Simulation summary

YSc3In3N7 (R3m, rhombohedral) by PBEsol => E_form -1.07 eV per atom
Ni3Sb (Pm-3m) by SevenNet-l3i5 (machine-learned potential) => E_form -0.16 eV per atom; vs expt.: Ni3Sb (δ, Pmmn): formation enthalpy -75.3 kJ/mol